{"formula": "In3Ga2AsSb4", "sg": "R3m", "xc": "WC", "density of states within about 0.2 eV of the Fermi energy [states/eV per atom]": 0.041}
{"formula": "CsRb2BiO4 (cesium rubidium bismuth oxide)", "sg": "I-42m", "xc": "vdW-DF-cx", "theoretical lowest direct bandgap [eV]": 1.641}
{"formula": "1T-niobium disulfide", "case": "-1.5% [0001] uniaxial strain", "xc": "GFN1-xTB (tight binding)", "remark": "doubtful: it relaxed to a cell whose proportions differ from the given one's by over 8%", "volume per atom [Å^3/atom]": 15}
{"formula": "C9H5N", "sg": "P-1", "xc": "rev-vdW-DF2", "theoretical band gap E_g [eV]": 3.0}
{"formula": "FePdAs (iron palladium arsenide)", "sg": "P4/nmm", "xc": "revTPSS", "theoretical band gap E_g [eV]": 0.0}
{"formula": "LaPdPtGe2 (lanthanum palladium platinum germanide)", "sg": "F222", "case": "F222-type ordering", "xc": "MACE-MPA-0 (machine-learned potential)", "remark": "doubtful: the cells may differ in a second way, such as a distortion that only some of them made, so their differences needn't come from the stated change", "energy relative to the I-4m2 ordering [meV/atom]": 1.208}
{"formula": "Ga2In2Te3S3", "sg": "Cm", "xc": "rev-vdW-DF2", "E_form [eV atom⁻¹]": -0.4}
{"formula": "Ir-Ga compound IrGa", "sg": "R-3m", "xc": "WC", "density of states within about 0.2 eV of the Fermi energy [states/eV per atom]": 0.616, "Fermi-surface average of v_F [10⁵ m/s]": 6.252}